Calculated properties

1. GaFe5V4(1 1 0) surface [P4/mmm], slab thickness = 6.0 Å: MS-PBEl (remark: doubtful) work function φ 4.55 eV